We ran r2SCAN on HSE06 geometries on a monovacancy next to substitutional Sn in C (carbon) in Fd-3m, No. 227 (charge +1, spin 1/2, about C2h symmetry, nucleus: C with 4 C at 1.54 to 1.56 Å, 4.49 Å from the atom with the most spin, mean of 4 alike) (remark: in a test radical the isotropic part was over 25% off the all-electron value) and found that its carbon-13 contact hyperfine coupling is 4.13 MHz and its dipolar part of the ¹³C hyperfine interaction, (A∥ − A<sub>iso</sub>)/2 is 0.76 MHz.

When F on C's site next to Ga on Si's site in 4H-SiC in P63mc (4H polytype, charge +1, spin 1/2, on the hexagonal site of Si and the quasi-cubic site of C, about C1 symmetry, nucleus: C with 4 Si at 1.88 to 1.89 Å, 4.59 Å from the atom with the most spin) is calculated with DD-PBE0 on HSE06 geometries (remark: this charge is never the stable one), the carbon-13 contact hyperfine coupling is 15.9 MHz, the dipolar part of the ¹³C hyperfine interaction, (A∥ − A<sub>iso</sub>)/2 is 1.31 MHz and the spin density integrated over the atom's Voronoi cell is 0.014 electrons.